DFT results

| crystal | space group | system | functional | remark | result | experiment |
|---|---|---|---|---|---|---|
| rhombohedral TiIn<sub>2</sub>MnO<sub>6</sub> | R3 | - | r²SCAN+U | - | square root of the c-axis mean-square displacement (MSD) of Mn at 298 K 0.086 angstrom; root-mean-square displacement of manganese perpendicular to the c axis at 298 K 0.074 angstrom; square root of the c-axis mean-square displacement (MSD) of In at 298 K 0.072 angstrom; root-mean-square displacement of indium perpendicular to the c axis at 298 K 0.065 angstrom; square root of the c-axis mean-square displacement (MSD) of Ti at 298 K 0.068 angstrom; root-mean-square displacement of titanium perpendicular to the c axis at 298 K 0.065 angstrom | - |
| monoclinic TiFe<sub>2</sub>Ca<sub>3</sub>O<sub>8</sub> | P2<sub>1</sub> | - | r²SCAN+U and HSE06 | - | elastic stiffness C11 254 GPa; elastic stiffness C12 104 GPa; elastic stiffness C13 120 GPa; elastic stiffness C22 247 GPa; elastic stiffness C23 98.7 GPa; elastic stiffness C33 226 GPa | - |
| monoclinic ZnH<sub>2</sub>C<sub>4</sub>O<sub>4</sub> | C2/c | p-type conduction | r²SCAN with spin–orbit coupling | The holes are so heavy that they may hop rather than move in bands, which the calculation assumes | absolute Seebeck coefficient S(T = 300 K) at doping level N = 1e+18 cm⁻³ 793 μV/K; absolute Seebeck coefficient S(T = 300 K) at doping level N = 1e+19 cm⁻³ 595 μV/K; absolute Seebeck coefficient S(T = 300 K) at doping level N = 1e+20 cm⁻³ 396 μV/K; absolute Seebeck coefficient S(T = 300 K) at doping level N = 1e+21 cm⁻³ 199 μV/K | - |
| monoclinic Ta<sub>2</sub>FeS<sub>6</sub> | Cm | at 600 K | r²SCAN+rVV10 | - | wavenumber below which vibrational modes carry 50% of the heat current 50 1/cm; wavenumber below which vibrational modes carry 90% of the heat current 109 1/cm | - |
| monoclinic GaScO<sub>3</sub> | C2/c | - | r2SCAN | - | mean linear thermal expansivity at 1300 K 6.4 ppm/K | - |
| rhombohedral CaZrB<sub>2</sub>O<sub>6</sub> | R-3 | at 300 K | r2SCAN | - | lattice thermal conductivity 7.0 W m-1 K-1; κ<sub>L</sub> (isotopically pure) 7.1 W m-1 K-1; lattice thermal conductivity of a polycrystal with 100 nm grains 5.0 W m-1 K-1; lattice component of thermal diffusivity 3.0 mm²/s; C<sub>V</sub> 2.35 MJ/(m³ K); anharmonic phonon line width in % of frequency (heat-capacity-weighted average) 1.7 | - |
| orthorhombic Sn<sub>2</sub>MgCa<sub>3</sub> | Ibam | at 300 K | r2SCAN | - | phononic part of the thermal conductivity for heat flow along the crystallographic a axis 1.9 W m-1 K-1; κ<sub>ph</sub> ∥ b 1.9 W m-1 K-1; lattice thermal conductivity along [001] 2.5 W m-1 K-1 | - |
| monoclinic Mg<sub>2</sub>Si<sub>2</sub>As<sub>3</sub>P | C2 | - | r2SCAN | - | F<sub>vib</sub> including zero-point energy at 50 K 45 meV per atom; F<sub>vib</sub> including zero-point energy at 100 K 43 meV per atom; F<sub>vib</sub> including zero-point energy at 200 K 29 meV per atom; F<sub>vib</sub> including zero-point energy at 298 K 6 meV per atom; F<sub>vib</sub> including zero-point energy at 600 K -105 meV per atom; F<sub>vib</sub> including zero-point energy at 1000 K -311 meV per atom | - |
| orthorhombic MoMg<sub>3</sub>N<sub>4</sub> | Pmn2<sub>1</sub> | at 600 K | r2SCAN | - | median phonon MFP for thermal transport 58 nm; median heat-carrier speed 4.0 km s⁻¹; median τ<sub>ph</sub> (heat carriers) 13 ps | - |
| orthorhombic PbGaO<sub>4</sub>B | Pnma | at 300 K | r2SCAN | - | lattice thermal conductivity along the a axis within a single 100 nm grain 1.8 W m-1 K-1; lattice thermal conductivity along the b axis within a single 100 nm grain 3.2 W m-1 K-1; intragrain lattice thermal conductivity along c for a grain size of 100 nm 2.1 W m-1 K-1 | - |
| zinc-blende AlAs | F-43m | - | r2SCAN | - | highest linear electro-optical (Pockels) coefficient 1.11 pm/V; maximum electro-optic figure of merit n³r 26.0 pm/V; maximum n³r/ε with ε along the applied field 2.55 pm/V; real part of the refractive index 2.865 | refractive index 3.2 (300 K) |
| InAsSe | Pnma | at 300 K | r²SCAN+rVV10 | - | cubic-to-harmonic force ratio in percent at classical thermal displacements 18; 100 × τ<sub>4ph</sub>⁻¹/τ<sub>total</sub>⁻¹ for heat-carrying modes 10; Wigner coherence term as a percentage of total κ<sub>L</sub> 2 | - |
| filled skutterudite Os<sub>4</sub>ThAs<sub>12</sub> | - | - | r²SCAN with spin–orbit coupling | The undoped crystal's own electrons and holes change the coefficient by 10 μV/K or more up to 10¹⁸ per cm³ at 600 K and up to 10¹⁹ at 900 K, and the second set's often at heavier doping and lower temperature too. Those values hang on the gap, and on giving electrons and holes the same relaxation time. r2SCAN usually makes a gap too narrow. HSE06 gives these bands a gap of 0.65 eV | undoped conductivity σ divided by scattering time τ at 300 K 0.00013 ×10¹⁸ per Ω m s; undoped conductivity σ divided by scattering time τ at 600 K 0.061 ×10¹⁸ per Ω m s; undoped conductivity σ divided by scattering time τ at 900 K 0.58 ×10¹⁸ per Ω m s | - |
| monoclinic Cu<sub>4</sub>Y<sub>4</sub>K<sub>2</sub>Se<sub>9</sub> | C2/m | at 300 K | r2SCAN | - | median heat-carrier speed in the least thermally conductive direction 1.4 km s⁻¹; median heat-carrier lifetime in the least thermally conductive direction 16 ps | - |
| trigonal Lu<sub>2</sub>O<sub>2</sub>S | P-3m1 | at 300 K | r2SCAN | - | frequency below which phonons contribute 50% of κ<sub>L</sub> in 100 nm grains 90 1/cm; frequency below which phonons contribute 90% of κ<sub>L</sub> in 100 nm grains 188 1/cm | - |
| tetragonal YLaS<sub>2</sub>F<sub>2</sub> | P4mm | n-type conduction | r²SCAN with spin–orbit coupling | - | peak thermoelectric power factor per relaxation time at 300 K 3.3 ×10¹⁰ W/(m K² s); peak thermoelectric power factor per relaxation time at 600 K 9.2 ×10¹⁰ W/(m K² s); peak thermoelectric power factor per relaxation time at 900 K 16 ×10¹⁰ W/(m K² s) | - |